| compound | symmetry | system | functional | remark | energy relative to the fluorite structure [meV/atom] |
|---|---|---|---|---|---|
| cubic SrF2 | Fm-3m | started as Pnma | TM | doubtful: it includes the strain energy of another functional's geometry | -0.02 |
| α-calcium fluoride | - | starting from the Immm structure | MS-PBEl | - | 0.02 |